Computed values

Compound  Case  Theory  Remark  Result
the reaction CCHCHCHCCHCHC* → CCHCHCHC* + CHCHC* on Rh(111) precovered with 4.0 N per nm²  1.01 nm² cell  RPBE//rev-vdW-DF2  not checked against measurements; the layer rearranges into a higher form than its reference, and a lower one may exist  energy change of the surface reaction, each species adsorbed on its own -0.21 eV
methyl-terminated amorphous SiO₂ with residual OH (2.8 Si-CH₃ and 1.4 OH per nm²), a model of SiOCH  reaction [C2H3O2]* + CoCp2 → C5H5* + [C2H3O2]Co(C5H5) (CoCp2 = bis(cyclopentadienyl)cobalt) at a full inhibitor layer of acetic acid (bound by AcOH + OH* → C2H3O2* + H2O; 0.7 per nm²), 1.45 nm² cell  HSE06-D3(BJ)//r2SCAN+rVV10  not checked against measurements; one patch of a glass that a learned potential made; the slab may have a lower form  E(separated products) − E(separated reactants) 1.21 eV
the reaction RuH2(PF3)2* → RuH(PF3)2* + H* on Ru(0001)  -  r2SCAN+rVV10//rev-vdW-DF2  this method puts whole depositions too far uphill; a ligand is bound by another atom than usual; a bond is so stretched that an adsorbate may be little more than its pieces  energy change of the surface reaction, each species adsorbed on its own -0.05 eV
the reaction MoO2Br2* → MoO2Br* + Br* on Mo(111)  -  optB88-vdW//rev-vdW-DF2  this method puts whole depositions too far uphill  energy change of the surface reaction, each species adsorbed on its own -0.64 eV
bare Cu(111)  reaction Zr(NMe2)4 → Zr(NMe2)3* + NMe2* (Zr(NMe2)4 = tetrakis(dimethylamido)zirconium), 0.88 nm² cell  RPBE//r2SCAN+rVV10  not checked against measurements  reaction energy from the separated reactants to the adsorbed products, with the surface annealed 1.49 eV
bond scission of adsorbed CO₂ that gives CO* and O* on iridium (211)  -  rev-vdW-DF2  not checked against measurements  energy change of the surface reaction, each species adsorbed on its own -1.27 eV
the reaction Al(CH3CH(CH2)CH3)(iPr-amd)* → Al(iPr-amd)* + CH3CH(CH2)CH3* on Al/Ni-terminated NiAl(110)  iPr-amd: N,N'-diisopropylacetamidinate  r2SCAN+rVV10//rev-vdW-DF2  this method puts whole depositions too far uphill  energy change of the surface reaction, each species adsorbed on its own 0.30 eV
reaction Mo(CO)6* → Mo(CO)5* + CO* on Si-terminated tetragonal MoSi2(112) precovered with 15.7 Si per nm²  1.65 nm² cell  RPBE//rev-vdW-DF2  this method puts whole depositions too far uphill; the surface itself rearranges; the layer rearranges into a lower form than its reference; the search may have missed a lower arrangement of the layer; the layer is metastable  energy change of the surface reaction, each species adsorbed on its own 0.35 eV
TaCl* → Ta* + Cl* on Al-terminated Al₃Ta(110)  -  rev-vdW-DF2  this method puts whole depositions too far uphill  energy change of the surface reaction, each species adsorbed on its own 0.77 eV
amorphous Si₃N₄ film surface with NH₂ and NH site densities of 4.3 and 4.3 nm⁻², respectively  reaction CF3COOH → O2CCF3* + H* (opening one of the surface's Si-N bonds), 1.16 nm² cell  ωB97M-V//r2SCAN+rVV10  not checked against measurements; its edge-sharing tetrahedra may be unusually reactive; one patch of a glass that a learned potential made; the slab has a lower form  reaction energy from the separated reactants to the adsorbed products -1.49 eV
amorphous Ta2O5 with 4.7 OH per nm²  reaction [C5H7O2]* + Ru(tmm)(CO)3 → [C5H7O2]Ru(tmm)(CO)2* + CO (Ru(tmm)(CO)3 = tricarbonyl(trimethylenemethane)ruthenium) at a full inhibitor layer of acetylacetone (enol) (bound by Hacac + OH* → C5H7O2* + H2O; 3.1 per nm²), 1.27 nm² cell  ωB97M-V//r2SCAN+rVV10  not checked against measurements; one patch of a glass that a learned potential made; the slab has a lower form  reaction energy from the separated reactants to the adsorbed products 0.83 eV; E(separated products) − E(separated reactants) 0.84 eV
H-covered Si(001)-2×1, calculated in a cell of four dimers  reaction H* + H* → H2(g) (recombinative desorption) at the two atoms of one dimer (Si-H and Si-H), 1.18 nm² cell  HSE06-D3(BJ)//r2SCAN+rVV10  not checked against measurements  reaction energy to the separated products 2.20 eV; reaction energy to the adsorbed products, before desorption 2.12 eV; desorption energy E_des (gaseous product) 0.08 eV